Simulation summary

SnNb2O6 (space group R3m), for T = 300 K by r²SCAN => cubic anharmonicity of the forces at classical thermal amplitudes as a percentage of the harmonic term 15, percent 4-phonon contribution to τ⁻¹ of heat-carrying phonons 15, Wigner coherence term as a percentage of total κL 58
Ca3(BO3)P (space group P63/mmc) by HSE06 => ε_inf 4.42, refractive index 2.10, double refraction 0.132, normal-incidence reflectance below the band gap 0.126, electronic contribution to the polarizability 16.7 Å³ per formula unit
Cu2ZrSe3 (space group C2/m) by r2SCAN + spin-orbit coupling (remark: The undoped crystal's own electrons and holes change the coefficient by 10 μV/K or more up to 10¹⁸ per cm³ at 600 K and up to 10¹⁹ at 900 K, and the second set's often at heavier doping and lower temperature too. Those values, of which some even have their sign reversed, hang on the gap, and on giving electrons and holes the same relaxation time. r2SCAN usually makes a gap too narrow. HSE06 gives these bands a gap of 1.01 eV) => undoped electrical conductivity over relaxation time at 300 K 7.3e-05 ×10¹⁸ per Ω m s, undoped electrical conductivity over relaxation time at 600 K 0.034 ×10¹⁸ per Ω m s, undoped electrical conductivity over relaxation time at 900 K 0.36 ×10¹⁸ per Ω m s
Ba4TiSb4 (space group P42/nmc) by r2SCAN+rVV10 (remark: without LO-TO splitting) => highest phonon wavenumber at q = 0 (without LO–TO splitting) 262 cm^-1
HfNbO4 (space group I41md) by r²SCAN => hafnium phonon band centre 146 cm^-1, niobium phonon band centre 208 cm^-1, oxygen phonon band centre 409 cm^-1
ZnWN2 (space group P63/mmc), at 300 K by r²SCAN => intragranular κ_lat along the a axis (grain size 100 nm) 18 W m-1 K-1, κL ∥ b (within one 100 nm grain) 18 W m-1 K-1, κL along c in a single 100 nm grain 5.1 W m-1 K-1
Pt2Sc2O7 (space group Fd-3m), holes in the valence band by HSE06 + spin-orbit coupling => thermopower at 300 K for a doping level of 1e+18 cm⁻³ 752 μV/K, thermopower at 300 K for a doping level of 1e+19 cm⁻³ 554 μV/K, thermopower at 300 K for a doping level of 1e+20 cm⁻³ 356 μV/K, thermopower at 300 K for a doping level of 1e+21 cm⁻³ 163 μV/K
Y3SbO7 (space group Cmcm) by r²SCAN => most intense Raman peak 726 cm^-1, area % of the strongest Raman peak 34, scattering efficiency of the strongest Raman-active phonon 130 ×10⁻⁹ per cm per sr, Raman efficiency summed over all modes 390 ×10⁻⁹ per cm per sr, average electronic dielectric constant 3.92